Computed values

Compound & Space group & Functional & Result \\
\hline
MoIn4 & Im-3m & r2SCAN & nearest neighbours (Mo–In) 2.75 Å \\
Mg6ZnGa2 & C2/m & r2SCAN & nearest neighbours (Mg–Zn) 2.83 Å; nearest neighbours (Mg–Ga) 2.92 Å \\
CuSbS & Pnma & r2SCAN & nearest neighbours (Cu–S) 2.28 Å; nearest neighbours (Sb–S) 2.48 Å \\
CeThPu2N4 & P2/m & r2SCAN & nearest neighbours (Ce–N) 2.52 Å; nearest neighbours (Th–N) 2.52 Å; nearest neighbours (Pu–N) 2.53 Å \\